Calculated properties

monoclinic Ba2AuSi2 (No. 12) | r2SCAN | C44: 31.3 GPa | C55: 25.2 GPa | C66: 20.3 GPa | C15: 1.3 GPa | C25: -0.6 GPa | C35: 5.7 GPa